[r²SCAN+rVV10] a-SiO₂ with 4.1 surface OH sites per nm², etch step (*O)3SiF + PF5(g) → (*O)2SiF2 + *OPF4 (PF5 breaking the Si-O back bond), at the silicon atom that originally has one 1.58 Å Si-F bond and 1.60, 1.61 and 1.63 Å Si-O bonds, losing the 1.60 Å bond, 1.45 nm² per cell (remark: one patch of a glass that a learned potential made; one site of one small amorphous model; the reference surface relaxed to a lower form; the surface is metastable, as it has a lower form; so low a frequency is only rough): lower limit of the transition-state imaginary vibrational frequency = 47 1/cm